Calculated properties

the gas-phase dissociative ionization e⁻ + Pt(MeCp) → Pt + MeCp⁺ + 2 e⁻ was studied in PBE0-D3(BJ)//ωB97X-D3(BJ) (remark: not checked against measurements; a ground state's spin is unsure), where its thermochemical threshold energy at 0 K equals 10.53 eV. Within B2GP-PLYP-D3(BJ)//ωB97X-D3(BJ), the gas-phase ion-pair formation e⁻ + GaMe(OtBu) → GaMe⁺ + OtBu⁻ + e⁻ (remark: not checked against measurements) is found to have a thermochemical threshold energy at 0 K of 8.45 eV.